Task: estimate the LDA result for KLiO (space group P4/nmm).
Answer: conduction-band effective mass 0.50 m₀

Task: estimate the SOGGA result for CuAgLi (space group Imm2).
Answer: formation energy per atom -0.01 eV per atom